Computed values

* Ba4PtAg2 (C2/m): r2SCAN field gradient Vzz (Ag) 7.00 ×10²¹ V/m², field gradient's asymmetry (Ag) 0.36
* Ge2Ni9Sc (P4/mmm, #123): r2SCAN field gradient Vzz (Sc) 0.75 ×10²¹ V/m², field gradient's asymmetry (Sc) 0.00, quadrupole coupling size (Sc) 4.00 MHz, highest NQR line (Sc) 0.857 MHz, field gradient Vzz (Ge) -0.02 ×10²¹ V/m²
* Tl3NbS4 (P-1): r²SCAN+rVV10 field gradient Vzz (Nb) -2.61 ×10²¹ V/m², field gradient's asymmetry (Nb) 0.07, quadrupole coupling size (Nb) 20.2 MHz, highest NQR line (Nb) 3.36 MHz
* LiBaSF (P4/nmm): r2SCAN field gradient Vzz (F) 1.05 ×10²¹ V/m², field gradient's asymmetry (F) 0.00
* Cu2NiPSe4 (P1, #1): r2SCAN field gradient Vzz (Ni) 14.9 ×10²¹ V/m², field gradient's asymmetry (Ni) 0.39, quadrupole coupling size (Ni) 58.3 MHz, highest NQR line (Ni) 29.9 MHz, field gradient Vzz (P) 0.47 ×10²¹ V/m², field gradient's asymmetry (P) 0.34
* Y3CoSn2 (Pnma): r2SCAN field gradient Vzz (Co) 8.32 ×10²¹ V/m², field gradient's asymmetry (Co) 0.09, quadrupole coupling size (Co) 84.5 MHz, highest NQR line (Co) 18.1 MHz
* Hf5MnSb2 (I4/mcm): r2SCAN field gradient Vzz (Mn) -0.10 ×10²¹ V/m², field gradient's asymmetry (Mn) 0.00, quadrupole coupling size (Mn) 0.786 MHz, highest NQR line (Mn) 0.236 MHz, field gradient Vzz (Sb) 14.4 ×10²¹ V/m², field gradient's asymmetry (Sb) 0.82
* Pt4S3Se (P-4m2, #115): r2SCAN field gradient Vzz (Se) 7.48 ×10²¹ V/m², field gradient's asymmetry (Se) 0.00